Simulation summary

Q: What does DFT-PBEsol give for BaMgGa3 in I-4m2 (remark: without LO-TO splitting)?
A: The highest zone-center phonon frequency is 233 cm⁻¹.

Q: What does PET-OMAD-S (machine-learned potential) give for Sr6Zn5Al in Cmmm, no. 65 (remark: without LO-TO splitting)?
A: The highest zone-center phonon frequency is 178 cm⁻¹.

Task: estimate the optB88-vdW result for Au2BrI in P42cm (remark: without LO-TO splitting).
Answer: highest zone-center phonon frequency 216 cm⁻¹

Q: What does DFT-PBEsol give for Rh2AgSi in P4/mmm, no. 123 (remark: without LO-TO splitting)?
A: The highest zone-center phonon frequency is 372 cm⁻¹.

Q: What does PET-OMat-S (machine-learned potential) give for HfCoAl in P-62m, no. 189 (remark: without LO-TO splitting)?
A: The highest zone-center phonon frequency is 336 cm⁻¹.

Q: What does PET-OMat-S (machine-learned potential) give for IrCo5Al6 in Cmmm, no. 65 (remark: without LO-TO splitting)?
A: The highest zone-center phonon frequency is 411 cm⁻¹.

Q: What does EAM (force field) give for CoCu2Al in R3m, no. 160 (remark: without LO-TO splitting)?
A: The highest zone-center phonon frequency is 290 cm⁻¹.

Q: What does PET-OMat-S (machine-learned potential) give for Sr2CaIr in Pnma (remark: without LO-TO splitting)?
A: The highest zone-center phonon frequency is 204 cm⁻¹.

Q: What does EAM (force field) give for Ta5W6Mo in Immm, no. 71 (remark: without LO-TO splitting)?
A: The highest zone-center phonon frequency is 213 cm⁻¹.

Task: estimate the SevenNet-0 (machine-learned potential) result for TiTaNbIr in F-43m (remark: without LO-TO splitting).
Answer: highest zone-center phonon frequency 168 cm⁻¹

Task: estimate the MEAM (force field) result for NiCu8 in I4/mmm, no. 139 (remark: without LO-TO splitting).
Answer: highest zone-center phonon frequency 236 cm⁻¹

Task: estimate the MACE-MPA-0 (machine-learned potential) result for V3Ag2 in I4/mmm, no. 139 (remark: doubtful: it relaxed to a cell whose proportions differ from the given one's by over 8%; without LO-TO splitting).
Answer: highest zone-center phonon frequency 226 cm⁻¹

Task: estimate the PET-OMat-S (machine-learned potential) result for Na4AgI5 in R-3m (remark: without LO-TO splitting).
Answer: highest zone-center phonon frequency 167 cm⁻¹

Task: estimate the EAM (force field) result for Co2AgAl in P3m1 (remark: without LO-TO splitting).
Answer: highest zone-center phonon frequency 294 cm⁻¹

Task: estimate the SevenNet-l3i5 (machine-learned potential) result for MgPd6Ga8 in R-3, no. 148 (remark: without LO-TO splitting).
Answer: highest zone-center phonon frequency 264 cm⁻¹

Q: What does DFT-PBEsol give for Sc2N in P63mc (remark: without LO-TO splitting)?
A: The highest zone-center phonon frequency is 473 cm⁻¹.